DFT results

## the reaction HCHO* → HCO* + H* on Ru(0001) precovered with 2.9 CH2CHCH2 per nm², 1.02 nm² cell
RPBE//rev-vdW-DF2 results
remark: any barrier to entering the layer is left out
apparent activation energy relative to the gas-phase reactant: -0.23 eV

## reaction Mo(PhEt)2* → Mo(PhEt)* + PhEt* on Mo(321) precovered with 7.8 H per nm², 1.67 nm² cell, PhEt: ethylbenzene
r²SCAN+rVV10//rev-vdW-DF2 results
remark: the same calculation in rev-vdW-DF2 missed its lab check on clean surfaces' barriers; any barrier to entering the layer is left out; DFT didn't follow the whole path
apparent activation energy relative to the gas-phase reactant: -4.98 eV

## the reaction CH3CH2OH* → CH3CH2O* + H* on Rh(111) precovered with 1.3 hfac per nm², 1.57 nm² cell, hfac: hexafluoroacetylacetonate
r²SCAN+rVV10//rev-vdW-DF2 results
remark: the same calculation in rev-vdW-DF2 missed its lab check on clean surfaces' barriers; any barrier to entering the layer is left out; the slab's lower magnetic state isn't used
apparent activation energy relative to the gas-phase reactant: -0.25 eV